Simulation summary

formula	system	theory	remark	result
Si(111), with one H on each top Si atom	reaction Si-H* + MoO2Cl2 → Si-MoO2Cl* + HCl (ligand exchange on a hydrogen-ended surface), surface supercell of 1.15 nm²	transition-state theory on rev-vdW-DF2//r2SCAN+rVV10	not checked against measurements	log10 of the rate constant of crossing the barrier in s⁻¹ (from the adsorbed state, 300 °C) 0.4; log10 of the rate constant of crossing the barrier in s⁻¹ (from the adsorbed state, 400 °C) 2.2
SiO2(101) surface (α-cristobalite) bearing 4.9 OH/nm² as single silanols	reaction Hf-O-H* + Ti(OMe)4 → Hf-O-Ti(OMe)3* + MeOH (next cycle's ligand exchange; following O-H* + HfCl4 → O-HfCl3* + HCl and then O-HfCl3* + H2O → O-HfCl2(OH)* + HCl and then O-HfCl2(OH)* + H2O → O-HfCl(OH)2* + HCl and then O-HfCl(OH)2* + H2O → O-Hf(OH)3* + HCl; the grafted Hf is bonded to one O and one OH of the surface), surface supercell of 1.63 nm²	transition-state theory on ωB97M-V//r2SCAN+rVV10	r2SCAN+rVV10 missed its lab check on barriers; the products lie above the transition state	log10 of the rate constant of crossing the barrier in s⁻¹ (from the adsorbed state, 100 °C) 1.1; log10 of the rate constant of crossing the barrier in s⁻¹ (from the adsorbed state, 200 °C) 3.5; log10 of the rate constant of crossing the barrier in s⁻¹ (from the adsorbed state, 300 °C) 5.1; log10 of the rate constant of crossing the barrier in s⁻¹ (from the adsorbed state, 400 °C) 6.2
bare Si(001)-2×1 surface	reaction SbH3(g) → SbH2* + H* (dissociative adsorption) at the two atoms of one dimer (bare Ge and bare Ge), surface supercell of 2.36 nm²	transition-state theory on r2SCAN+rVV10	this method missed its lab check on barriers; a barrierless path may exist	log10 of the rate constant of crossing the barrier in s⁻¹ (from the adsorbed state, 800 °C) 9.6; log10 of the rate constant of crossing the barrier in s⁻¹ (from the adsorbed state, 1000 °C) 10.1